Computed values

With r²SCAN+U+rVV10, we obtain for K2ScAlV8Si15O46 (space group P1) a mean atomic volume of 17.1 Å³ per atom.